Calculated properties

Calculations on a Zn atom (bonded to 5 O; to 6 O without the defect; 2.90 Å from the defect) at interstitial H (charge -1; as H on metal; nearest metals Zn at 1.7 Å, In at 2.1 Å, Zn at 2.9 Å, Ga at 3.0 Å and In at 3.2 Å) in amorphous InGaZnO$_{4}$ with LAK on r2SCAN geometries (remark: such values missed their lab check; a learned potential made the glass; usually not the lowest form at this charge; includes a lasting rearrangement of the glass) yield a ⁶⁷Zn C_Q of 19.5 MHz.